compound  space group  functional  colour parameter L*  redness (a*)  b* (CIELAB color)  metric chroma C*_ab
tetragonal Y2TiRh4As3  P-4m2  r2SCAN meta-GGA  76  1  0.00  1
ScPuSe2  R-3m  r2SCAN meta-GGA  74  -3  38  38
orthorhombic MgNi2Sn2  Pmmn  r2SCAN meta-GGA  76  3  5  5
hexagonal Ca3PtAl3Ge2  P-62m  r2SCAN meta-GGA  78  -8  6  10
UIrPt4  F-43m  r2SCAN meta-GGA  84  0.00  2  2
Hf2Cu2Ga  P4/mbm  r2SCAN meta-GGA  79  1  1  2
tetragonal Pd5HgSe  P4/mmm  r2SCAN meta-GGA  82  0.00  3  3
orthorhombic Y3Cu8Al3  Immm  r2SCAN meta-GGA  82  4  8  9